Q: What does PBE+D3(BJ) give for W2PtS6 (space group P3m1)?
A: The density of states N(E) averaged over approximately EF ± 0.2 eV is 0.344 states/eV per atom.

Q: What does GGA-PBEsol give for NiPd (space group R-3m)?
A: The density of states N(E) averaged over approximately EF ± 0.2 eV is 1.588 states/eV per atom, the mean magnitude of the group velocity on the Fermi surface is 2.945 10⁵ m/s, the spin polarization P close to the Fermi level is -76.33 % and the max. atomic spin moment ms is 0.804 Bohr magnetons.

Q: What does GGA-PBEsol give for Al₃P₂As (space group P-3m1)?
A: The density of states N(E) averaged over approximately EF ± 0.2 eV is 0.296 states/eV per atom.

Task: estimate the MS2 result for NaFeAs (space group P4/nmm) (biaxially strained by +1.2% in the (001) plane).
Answer: density of states N(E) averaged over approximately EF ± 0.2 eV 0.461 states/eV per atom

Task: estimate the DFT-LDA result for Th2Cu (space group I4/mcm) (remark: doubtful).
Answer: density of states N(E) averaged over approximately EF ± 0.2 eV 1.169 states/eV per atom

Q: What does WC give for Heusler MnPd2Ge (space group Fm-3m) (-1.5% biaxial strain in the (001) plane)?
A: The density of states N(E) averaged over approximately EF ± 0.2 eV is 0.510 states/eV per atom, the mean magnitude of the group velocity on the Fermi surface is 5.422 10⁵ m/s, the spin polarization P close to the Fermi level is -11.00 % and the max. atomic spin moment ms is 3.775 Bohr magnetons.

Task: estimate the DFT-LDA result for Ba₂TiRuO₆ (space group P4/mmm) (in the unit cell of Sr₂TiRuO₆).
Answer: density of states N(E) averaged over approximately EF ± 0.2 eV 0.356 states/eV per atom

Q: What does GGA-PBEsol give for TiOsP (space group P-62m) (biaxially strained by -3% in the (10-10) plane, cell otherwise fixed) (remark: doubtful: the average over energy may be far from the value at the Fermi level itself, and can even change the other way)?
A: The density of states N(E) averaged over approximately EF ± 0.2 eV is 0.688 states/eV per atom.

Task: estimate the LAK result for PdFe (space group P-6m2) (in the unit cell of CoFe).
Answer: density of states N(E) averaged over approximately EF ± 0.2 eV 0.454 states/eV per atom, mean magnitude of the group velocity on the Fermi surface 5.393 10⁵ m/s, spin polarization P close to the Fermi level -62.28 % and max. atomic spin moment ms 2.770 Bohr magnetons
In experiments on unstrained PdFe (CuAuI type, P4/mmm), the ordered moment is 2.85 μB (for Fe).

Task: estimate the r2SCAN meta-GGA result for CaAgNiP2 (space group I-4m2).
Answer: density of states N(E) averaged over approximately EF ± 0.2 eV 0.251 states/eV per atom

Q: What does GGA-PBEsol give for TiMoH (space group Amm2) (biaxially strained by -2.4% in the (001) plane, cell otherwise fixed)?
A: The density of states N(E) averaged over approximately EF ± 0.2 eV is 0.630 states/eV per atom, the mean magnitude of the group velocity on the Fermi surface is 4.356 10⁵ m/s, the strain energy per atom is 20.27 meV per atom and the average in-plane stress (tensile positive) is -12.38 GPa.

Task: estimate the GGA-PBE result for TiGeSi (space group Fdd2) (+1% uniaxial strain along [010]).
Answer: density of states N(E) averaged over approximately EF ± 0.2 eV 0.369 states/eV per atom

Q: What does GGA-PBEsol give for Tc2Al (space group I4/mmm) (-1.5% uniaxial strain along [001])?
A: The density of states N(E) averaged over approximately EF ± 0.2 eV is 0.543 states/eV per atom, the mean magnitude of the group velocity on the Fermi surface is 4.384 10⁵ m/s, the strain energy per atom is 1.669 meV per atom and the uniaxial tensile stress (negative in compression) is -2.444 GPa.

Q: What does rSCAN give for WRu₂ (space group Fd-3m)?
A: The density of states N(E) averaged over approximately EF ± 0.2 eV is 1.271 states/eV per atom.

Q: What does GGA-PBEsol give for CuInO₂ (space group P4mm) (under 3 GPa pressure)?
A: The density of states N(E) averaged over approximately EF ± 0.2 eV is 0.270 states/eV per atom and the mean magnitude of the group velocity on the Fermi surface is 5.993 10⁵ m/s.

Q: What does WC give for InBi (space group P4/nmm)?
A: The density of states N(E) averaged over approximately EF ± 0.2 eV is 0.284 states/eV per atom, the isotropic shear modulus μ (Hill approximation) is 16.69 GPa, the aggregate Young's modulus Y (VRH) is 43.94 GPa, the elastic constant C11 is 61.69 GPa, the elastic constant C12 is 41.72 GPa and the elastic constant C13 is 31.40 GPa.